formula & symmetry & case & theory & remark & thermoelectric power at 600 K and a carrier density of 1e+18 cm⁻³ [μV K⁻¹] & thermoelectric power at 600 K and a carrier density of 1e+19 cm⁻³ [μV K⁻¹] & thermoelectric power at 600 K and a carrier density of 1e+20 cm⁻³ [μV K⁻¹] & thermoelectric power at 600 K and a carrier density of 1e+21 cm⁻³ [μV K⁻¹] \\
\hline
BaMgGe & P4/nmm & hole carriers & r2SCAN+SOC & The undoped crystal's own electrons and holes change the coefficient by 10 μV/K or more up to 10²⁰ per cm³ at 300 K, up to 10²⁰ at 600 K and up to 10²¹ at 900 K, and the second set's often at heavier doping and lower temperature too. Those values hang on the overlap, and on giving electrons and holes the same relaxation time. r2SCAN can close a real gap. HSE06 gives these bands no gap & 24 & 25 & 30 & 34 \\
YMgTl & P$\bar{6}$2m & n-type conduction & HSE06+SOC & - & -35 & -36 & -42 & -53 \\
Ba2Ta6O15(TeO3)2 & C2/m & electrons & HSE06+SOC & - & -689 & -492 & -303 & -138 \\
SrCaB$_5$O$_9$Cl·H$_2$O & P1 & hole carriers & r2SCAN+SOC & - & 758 & 560 & 361 & 160 \\
Bi$_2$MgS$_4$ & C2/m & hole carriers & HSE06+SOC & - & 674 & 476 & 280 & 105 \\
Lu$_2$CCl$_2$ & R$\bar{3}$m & hole carriers & r2SCAN+SOC & The undoped crystal's own electrons and holes change the coefficient by 10 μV/K or more up to 10¹⁹ per cm³ at 900 K, and the second set's often at heavier doping and lower temperature too. Those values hang on the gap, and on giving electrons and holes the same relaxation time. r2SCAN usually makes a gap too narrow. HSE06 gives these bands a gap of 1.68 eV & 816 & 618 & 421 & 231 \\
IrSbSe4 & C2/m & holes & HSE06+SOC & - & 573 & 376 & 191 & 82 \\
Ag2In2Te3Se & C2 & holes & HSE06+SOC & - & 550 & 356 & 180 & 65 \\
neodymium oxycyanamide (Nd$_2$O$_2$(CN$_2$)) & P$\bar{3}$m1 & hole carriers & HSE06 & - & 803 & 605 & 407 & 213 \\
double perovskite Cs$_2$NaYBr$_6$ & - & hole carriers & HSE06+SOC & - & 743 & 545 & 348 & 160 \\
erbium monophosphide (ErP) & Fm$\bar{3}$m & n-type conduction & HSE06 & - & -11 & -11 & -14 & -30 \\
Ba$_3$Ta$_2$S$_8$ & P2/m & n-type conduction & HSE06+SOC & - & -500 & -304 & -130 & -15 \\